{"formula": "amorphous In-Zn oxide (In:Zn = 1:2)", "case": "In atom (bonded to 6 O; 2.70 Å from the defect) at interstitial H (charge -1; as a hydroxyl; nearest metals Zn at 2.4 Å, Zn at 2.4 Å, In at 2.6 Å, In at 2.7 Å and Zn at 2.7 Å)", "xc": "HSE06 on r²SCAN geometries", "remark": "such values missed their lab check, which had only other elements; a learned potential made the glass; it may ionize in a larger cell; metals trap two of the electrons, and in HSE06 such forms are almost never as stable as charge +1; includes a lasting rearrangement of the glass", "quadrupole coupling C_Q of ¹¹⁵In [MHz]": 217}